DFT results

Q: What does r²SCAN give for Ca<sub>2</sub>CuIrO<sub>6</sub> (No. 2)?
A: The largest atomic moment is 1.05 μB and the magnetisation is 0.00 T.

Q: What does r2SCAN+rVV10 give for CsFeSnS<sub>3</sub> (No. 63)?
A: The largest atomic moment is 3.36 μB, the magnetisation is 0.00 T and the lead of parallel spins over the best other order is -147 meV per magnetic atom.

Q: What does r²SCAN give for Ti<sub>5</sub>BiSb<sub>4</sub> (No. 164)?
A: The largest atomic moment is 0.46 μB, the magnetisation is 0.00 T, the size of the spin polarisation at Fermi level is 0.0 % and the lead of parallel spins over the best other order is -3 meV per magnetic atom.

Q: What does r²SCAN give for Ba<sub>4</sub>Cu<sub>2</sub>HgZnO<sub>8</sub> (No. 139)?
A: The largest atomic moment is 0.35 μB, the magnetisation is 0.00 T and the lead of parallel spins over the best other order is -27 meV per magnetic atom.

Task: estimate the r2SCAN+rVV10 result for ferrous telluride (No. 67).
Answer: largest atomic moment 3.06 μB, magnetisation 0.00 T and lead of parallel spins over the best other order -133 meV per magnetic atom
In the lab, FeTe (P4/nmm) shows an ordered moment of 2.3 μB (for Fe, approximate).

Task: estimate the r²SCAN result for ZrMnCoNi (F-43m).
Answer: largest atomic moment 3.88 μB, magnetisation 1.21 T, size of the spin polarisation at Fermi level 80 % and lead of parallel spins over the best other order 75 meV per magnetic atom

Q: What does r2SCAN+U give for MgFe<sub>2</sub>F<sub>7</sub> (No. 1) (remark: the magnetic order is undecided)?
A: The largest atomic moment is 4.02 μB, the magnetisation is 0.00 T and the lead of parallel spins over the best other order is -25 meV per magnetic atom.

Q: What does r²SCAN give for SrCa (No. 227)?
A: The largest atomic moment is 0.13 μB, the magnetisation is 0.05 T, the size of the spin polarisation at Fermi level is 14 % and the lead of parallel spins over the best other order is 14 meV per magnetic atom.

Task: estimate the r²SCAN result for YNbCo<sub>4</sub>Sn<sub>2</sub> (No. 123).
Answer: largest atomic moment 1.24 μB, magnetisation 0.37 T, size of the spin polarisation at Fermi level 100 % and lead of parallel spins over the best other order 27 meV per magnetic atom

Task: estimate the r2SCAN+U result for K<sub>3</sub>Cr<sub>4</sub>F<sub>12</sub> (No. 148).
Answer: largest atomic moment 3.10 μB, magnetisation 0.64 T and lead of parallel spins over the best other order 11 meV per magnetic atom

Task: estimate the r2SCAN+rVV10 result for PuOI (P4/nmm) (remark: the magnetic order is undecided).
Answer: largest atomic moment 4.32 μB, magnetisation 0.00 T and lead of parallel spins over the best other order 0.0 meV per magnetic atom

Q: What does r²SCAN give for ZnCoS<sub>2</sub> (No. 122)?
A: The largest atomic moment is 2.26 μB, the magnetisation is 0.00 T and the lead of parallel spins over the best other order is -113 meV per magnetic atom.